tetragonal perovskite NbSrO$_{3}$ (space group I4/mcm); DFT (r2SCAN); density of states within about 0.2 eV of the Fermi energy: 0.266 states/eV per atom
Lu2SiSe (space group P4/mmm); MS2; density of states within about 0.2 eV of the Fermi energy: 0.186 states/eV per atom; mean magnitude of the group velocity on the Fermi surface: 5.824 10⁵ m/s
PtSi$_{4}$C$_{4}$Sn (space group P3m1); DFT-PBEsol (remark: without LO-TO splitting); highest-frequency Γ mode without LO–TO splitting: 892 1/cm
BaBi2O4 (space group C2/m); r2SCAN+D3(BJ); volume per atom: 19 Å^3/atom
Na3LuF6 (space group R3); DFT (r2SCAN); frequency of the lowest Γ-point optical mode (negative values denote imaginary frequencies): 132.6 1/cm
Al$_{2}$Co (space group P4/mmm); HSE12; calculated energy gap: 0.0 eV
VCsOCl$_{4}$ (space group C2); DFT-PBEsol (remark: doubtful); total (electronic + ionic) dielectric constant: 7
Ge$_{3}$S$_{3}$SeTe$_{2}$ (space group P31m); HSE06+D3(BJ); volume per atom: 22 Å^3/atom